MgBeS2 (Cm)
functional: HSE
ε_inf: 4.33
refractive index (RI): 2.08
optical birefringence: 0.011
below-bandgap Fresnel reflectance: 0.123
electronic polarizability: 9.14 Å³ per formula unit

Sr2MgTeO6 (C2/m)
functional: r²SCAN
ε_inf: 3.46
ionic permittivity: 10.9
refractive index (RI): 1.86
optical birefringence: 0.008
below-bandgap Fresnel reflectance: 0.090
electronic polarizability: 13.4 Å³ per formula unit

CaMg2AsP (P3m1)
functional: r²SCAN
ε_inf: 7.34
ionic permittivity: 6.40
refractive index (RI): 2.71
optical birefringence: 0.049
below-bandgap Fresnel reflectance: 0.212
electronic polarizability: 18.2 Å³ per formula unit

Ag2(NH3)4SO4 (P-421c)
functional: HSE
ε_inf: 2.69
refractive index (RI): 1.64
optical birefringence: 0.102
below-bandgap Fresnel reflectance: 0.059
electronic polarizability: 18.8 Å³ per formula unit
observed: refractive index 1.6899 (single crystal, along c, 293 K)

AgAsO3 (C2/m)
functional: r²SCAN
ε_inf: 4.39
ionic permittivity: 6.30
refractive index (RI): 2.09
optical birefringence: 0.090
below-bandgap Fresnel reflectance: 0.125
electronic polarizability: 7.72 Å³ per formula unit

Er3O2F5 (Pnma)
functional: r²SCAN
ε_inf: 2.91
ionic permittivity: 8.93
refractive index (RI): 1.71
optical birefringence: 0.047
below-bandgap Fresnel reflectance: 0.068
electronic polarizability: 11.5 Å³ per formula unit

KVHSe2O7 (P21/m)
functional: HSE
ε_inf: 3.17
refractive index (RI): 1.78
optical birefringence: 0.198
below-bandgap Fresnel reflectance: 0.079
electronic polarizability: 16.7 Å³ per formula unit

huntite-type yttrium chromium borate
functional: r2SCAN+U and HSE06
ε_inf: 3.69
ionic permittivity: 6.33
refractive index (RI): 1.92
optical birefringence: 0.087
below-bandgap Fresnel reflectance: 0.099
electronic polarizability: 21.9 Å³ per formula unit

Zn2AuGaTe4 (I-42m)
functional: r2SCAN and r2SCAN+rVV10
ε_inf: 10.4
ionic permittivity: 2.57
refractive index (RI): 3.22
optical birefringence: 0.046
below-bandgap Fresnel reflectance: 0.277
electronic polarizability: 41.6 Å³ per formula unit

aluminum niobate (P2/c)
functional: r²SCAN
ε_inf: 4.63
ionic permittivity: 17.4
refractive index (RI): 2.15
optical birefringence: 0.189
below-bandgap Fresnel reflectance: 0.134
electronic polarizability: 7.87 Å³ per formula unit

beta-cadmium uranate
functional: r²SCAN
ε_inf: 4.86
ionic permittivity: 9.23
refractive index (RI): 2.21
optical birefringence: 0.459
below-bandgap Fresnel reflectance: 0.141
electronic polarizability: 11.5 Å³ per formula unit

Tb2CuGe4O12 (P-1)
functional: r2SCAN and HSE06
ε_inf: 3.23
ionic permittivity: 4.98
refractive index (RI): 1.80
optical birefringence: 0.071
below-bandgap Fresnel reflectance: 0.081
electronic polarizability: 25.7 Å³ per formula unit